Formula, Symmetry, Case, Theory, Result, measured
monoclinic B8N7P, Cm, uniaxial [100] strain of +1.6%, DFT (PBE), mean atomic volume 7 Å³ per atom, -
monoclinic copper lead zirconium telluride Cu2PbZrTe4, Pm, -, DFT (PBEsol), formation energy per atom -0.4 eV atom⁻¹, -
indium selenide InSe, -, 2D slab, PBE+D4, E_vac − E_VBM 6.1 eV, -
hexagonal magnesium copper oxide MgCuO2, P-6m2, -, DFT (PBEsol), lowest q = 0 optical phonon frequency ν_opt (minus sign if imaginary) 213.7 cm⁻¹, -
CdZnS2, P3m1, +1.5% biaxial strain in the (0001) plane, DFT (PBE), theoretical E_g 1.3 eV, -
D022 TiAl3, I4/mmm, -, DFT (PBEsol), C13 48.88 GPa; C33 227.3 GPa; C44 98.19 GPa; VRH Poisson's ratio 0.176; polycrystalline P-wave velocity 8.262 km s⁻¹; v_t (polycrystal) 5.180 km s⁻¹, "C13 45.5 GPa (tetragonal, single crystal), C33 217.5 GPa (tetragonal, single crystal), C44 92 GPa (tetragonal, single crystal), Poisson's ratio 0.18"
rhombohedral indium gallium magnesium oxide InGaMgO4, R3m, shear strain of +2.4% between the [1-100] and [0001] directions, DFT (PBE), strain energy 1.215 meV per atom; stress in shear 1.581 GPa, -
orthorhombic tungsten chromium boride WCr2B3, Amm2, -, SevenNet-0 (machine-learned potential), formation energy per atom -0.6 eV atom⁻¹, -